Simulation summary

* monoclinic YAl3O6 (C2/c): DFT (r2SCAN) magnetic moment 0.00 μB/atom
* monoclinic CsNb30C15O6 (C2/m): DFT (r2SCAN) (remark: the magnetic order is undecided) magnetic moment 0.00 μB/atom